Calculated properties

According to MVS, Mg2SnO4 in C2/m (+0.75% uniaxial strain along [100]) has a direction-averaged hole mass m_h (harmonic mean) of 2.354 mₑ.
At the DFT (LDA) level, orthorhombic CoNi4Cu3 in Cmmm, no. 65 (on the lattice of CoNi4Ag3) shows a D(E) averaged from about 0.2 eV below to about 0.2 eV above E_F of 1.261 states/eV per atom, a spin polarisation of the electronic states near the Fermi level of -70.17 % and a maximum local spin moment of 1.889 Bohr magnetons.
According to DFT-PBEsol, tetragonal GeSiO4 in P-421m, no. 113 (-1.6% biaxial strain in the (100) plane) has a volume of 8.5 Å³/atom.
At the MACE-MPA-0 (machine-learned potential) level, tetragonal TaZnTl2 in P4/mmm, no. 123 shows a formation energy of 0.54 eV/atom.
According to DFT-r2SCAN, tetragonal NbCo4Ti5 in P4/mmm, no. 123 (at 9 GPa) has a D(E) averaged from about 0.2 eV below to about 0.2 eV above E_F of 0.668 states/eV per atom, a spin polarisation of the electronic states near the Fermi level of 34.89 % and a maximum local spin moment of 1.280 Bohr magnetons.
According to DFT-PBEsol, tetragonal Ba2ZrSnO6 in P4/mmm, no. 123 has a bulk modulus of 158 GPa.
At the DFT (LDA) level, monoclinic Mo4Mn5CrCo2 in C2/m, no. 12 (remark: doubtful: it includes the strain energy of another functional's geometry) shows a formation energy of -0.09 eV/atom.
At the HSE06+D3(BJ) level, monoclinic C10F8 in P21/c, no. 14 (remark: doubtful: the k-points may have missed a band edge, or a crossing of bands) shows an effective mass of electrons of 8.29 mₑ.